Calculated properties

formula  symmetry  system  method  remark  result  lab value
FePd3  I4/mmm  -  r2SCAN  -  density of states within about 0.4 eV of the Fermi energy 0.656 states/eV per atom; spin polarisation in the vicinity of the Fermi level -40.42 %; largest on-site spin moment 3.570 Bohr magnetons  FePd3 (phase not stated): ordered moment = 3 μB (for Fe)
Cu8Al3  C2/m  Pb_Al center (next to 1 Al and 11 Cu), Pb doping level: 11.1%  r²SCAN+SOC  -  density of states within about 0.4 eV of the Fermi energy 0.253 states/eV per atom  -
TaW3S2Se6  Pm  As_Se center (site 5 of 6), 1 in every 12 substituted  LDA  -  density of states within about 0.4 eV of the Fermi energy 0.430 states/eV per atom  -
Np2NSb  R-3m  -  LDA  doubtful: it relaxed to a cell whose proportions differ from the given one's by over 8%  density of states within about 0.4 eV of the Fermi energy 2.364 states/eV per atom; spin polarisation in the vicinity of the Fermi level 58.82 %; largest on-site spin moment 2.326 Bohr magnetons  -
Y2IrPt3Al4  P-4m2  -  BEEF-vdW  -  density of states within about 0.4 eV of the Fermi energy 0.553 states/eV per atom  -
Pd3Au4  Immm  neutral Pd_Au center (next to 4 Au and 8 Pd), periodic cell with 35 atoms  TM  -  density of states within about 0.4 eV of the Fermi energy 0.822 states/eV per atom  -
TiWNi2Si2  P21/m  Mn_Ni center (site 2 of 2), 1 in every 8 substituted  optB86b-vdW  -  density of states within about 0.4 eV of the Fermi energy 0.594 states/eV per atom  -
Ta2NbCN2  Cm  neutral C vacancy (next to 6 Ta), 36-atom cell  v2-sregTM  -  density of states within about 0.4 eV of the Fermi energy 0.376 states/eV per atom  -